Calculated properties

Compound	Space group	System	Functional	Remark	Result
TiWP2	P-3m1	(11-20) surface, 11.2 Å film	optB86b-vdW	doubtful: it includes the strain energy of another functional's geometry	surface energy 2.18 J/m²
Co5Pd3	Amm2	-	MEAM (force field)	-	volume per atom 12.6 Å3/atom
K3Cu3P2	R-3m	-	HSE12	-	computed width of the largest electronic gap close to EF 2.308 eV; computed ε(lowest unoccupied) − ε(highest occupied) 2.308 eV
CdSnBeSe3	P21/m	-	PET-OMat-S (machine-learned potential)	-	volume per atom 26.2 Å3/atom
Cd3Hg2S4Se	I-4m2	(100) surface, 8.3 Å film	HISS	-	computed lowest direct band-gap energy E_dir 2.122 eV
Pt7Cu	Fm-3m	Ni substituting for Pt (next to 12 Pt), 1 in 28	r2SCAN+rVV10	-	ΔE_sub -0.05 eV
TaMoB	Cmcm	-	SevenNet-0 (machine-learned potential)	-	volume per atom 12.9 Å3/atom
NbRh2Zn	I4/mmm	(100) surface, 8.1 Å film	r2SCAN+D3(BJ)-ATM	-	DOS within ~0.2 eV of EF 0.783 states/eV per atom
TaMo2ReSe8	Pmm2	neutral vacancy on the selenium sublattice (V_Se) (next to 1 Mo and 2 Ta), vs. pure elements, 24 atoms/cell	PET-OMat-S (machine-learned potential)	doubtful: it includes the strain energy of another functional's geometry	E_f 2.55 eV
half-Heusler TiIrAs	-	germanium dopant on an arsenic site (Ge_As), 1 out of 16	HSE06	-	computed width of the largest electronic gap close to EF 1.582 eV; computed ε(lowest unoccupied) − ε(highest occupied) 0.000 eV
AgFeZr2F11	C2/m	hafnium dopant on a zirconium site (Hf_Zr), 1 out of 4	PBEsol	-	total spin moment ms of the cell 8 Bohr magnetons; highest spin magnetic moment among all atomic sites 3.507 Bohr magnetons
ordered Cd0.6Hg0.4Se0.6S0.4	Cm	-	PBEsol	-	ΔE_mix vs. Imm2 Cd3Hg2Se5 and Imm2 Cd3Hg2S5 6.471 meV atom⁻¹